Computed values

Formula; Symmetry; Method; Result; experiment
LaCu9Zn3; C2/m; r2SCAN meta-GGA; "n(La 5d) per atom summed over filled states 2.7; E_F-referenced center of mass of the occupied La 5d partial DOS -2.69 eV; n(La 4f) per atom summed over filled states 0.2; E_F-referenced center of mass of the occupied La 4f partial DOS -2.25 eV; n(Cu 3d) per atom summed over filled states 9.8; E_F-referenced center of mass of the occupied Cu 3d partial DOS -3.14 eV"; -
Nb2FeRu5B2; P4/mbm, No. 127; r2SCAN meta-GGA; formation energy per atom -0.45 eV atom⁻¹; -
ScHfNiSi2; C2/m; r2SCAN meta-GGA; "EFG tensor eigenvalue V_zz for Sc -0.79 ×10²¹ V/m²; scandium electric field gradient (EFG) asymmetry parameter 0.27; magnitude of C_Q(Sc) 4.22 MHz; highest NQR transition frequency for Sc 0.897 MHz; EFG tensor eigenvalue V_zz for Hf 12.0 ×10²¹ V/m²; hafnium electric field gradient (EFG) asymmetry parameter 0.53"; -
Mg3AgZn2; P4/mmm, No. 123; r2SCAN meta-GGA; "average QTAIM charge of Mg 1.55 e; average QTAIM charge of Ag -1.61 e; average QTAIM charge of Zn -1.51 e"; -
C6H4BrNO2; P21/c, No. 14; r2SCAN+rVV10; "distance between the nearest hydrogen and oxygen atoms 1.02 angstrom; distance between the nearest carbon and hydrogen atoms 1.08 angstrom; distance between the nearest carbon and oxygen atoms 1.22 angstrom; distance between the nearest carbon and nitrogen atoms 1.33 angstrom; C–C nearest-neighbor distance 1.38 angstrom; distance between the nearest carbon and bromine atoms 1.89 angstrom"; -
BaGdO3; R-3c, No. 167; r2SCAN meta-GGA; "n(O 2p) per atom summed over filled states 4.9; E_F-referenced center of mass of the occupied O 2p partial DOS -1.56 eV"; -
MgTi2In3; P4/mmm, No. 123; r2SCAN meta-GGA; "magnitude of C_Q(Ti) 20.5 MHz; highest NQR transition frequency for Ti 4.40 MHz"; -
SmAgAs2; P4/nmm; r2SCAN meta-GGA; "volume-normalised absorption cross-section of a small spherical particle in water over 400–700 nm 17 μm²/μm³; volume-normalised absorption cross-section of a small spherical particle in water over 700–1350 nm 7.3 μm²/μm³"; -
Y(HF)(BF4)2F; P21/m, No. 11; r2SCAN meta-GGA; average electron effective mass 3.50 m_e; -
CuHgF4; I4/mcm, No. 140; r2SCAN+U; "average QTAIM charge of Cu 1.42 e; average QTAIM charge of Hg 1.41 e; average QTAIM charge of F -0.71 e"; -
GdAgSeS; P21; r2SCAN meta-GGA; mean combined spin moment of each Gd atom and the polarization it induces 7 Bohr magnetons; -
NaAuF6; R-3, No. 148; r2SCAN meta-GGA; "in-plane electron effective mass m*_ab 19 m_e; electron effective mass along [001] 17 m_e"; -
Hf4Ni2Al5; P2/m, No. 10; r2SCAN meta-GGA; "reflectance at 450 nm 55 %; reflectance at 550 nm 54 %; reflectance at 633 nm 55 %; reflectance at 650 nm 55 %"; -
Y3PtIn3Si2; P-62m, No. 189; r2SCAN meta-GGA; average interband dielectric loss factor ε″ over the 800–2500 nm band 16; -
Y2Pt3AuGe4; P-4m2; r2SCAN meta-GGA; "n(Y 4d) per atom summed over filled states 2.1; E_F-referenced center of mass of the occupied Y 4d partial DOS -2.68 eV; n(Pt 5d) per atom summed over filled states 9.0; E_F-referenced center of mass of the occupied Pt 5d partial DOS -4.15 eV; n(Au 5d) per atom summed over filled states 9.6; E_F-referenced center of mass of the occupied Au 5d partial DOS -5.45 eV"; -
FeTaO4 (iron orthotantalate); C2/m, No. 12; HSE06 hybrid DFT; "largest absolute integrated magnetization in any Fe atomic sphere 3.96 Bohr magnetons; largest absolute integrated magnetization in any O atomic sphere 0.10 Bohr magnetons"; FeTaO4 (P42/mnm): ordered moment = 2.96 μB (for Fe, 77 K)